Calculated properties

DD-PBE0 on HSE06 geometries run on cubic Y2O3 (space group Ia-3), N on O's site next to Si on Y's site, charge -1, spin 1/2, on the Y site with 6 O at a mean 2.28 Å, about C1 symmetry, nucleus: Y with 6 O at 2.19 to 2.62 Å, with the most spin (remark: hardly checked against measurements for such a metal; this charge is never the stable one; the orbital term is left out, and may be large; the isotropic part lacks core polarization) finished: isotropic HFCC of ⁸⁹Y = -78.1 MHz, ⁸⁹Y uniaxial hyperfine constant (A∥ − a_iso)/2 = -4.38 MHz